RS-DDH run on TeO3 in R-3c, +3% uniaxial strain along [0001], other dimensions held finished: calculated E_g^dir = 2.806 eV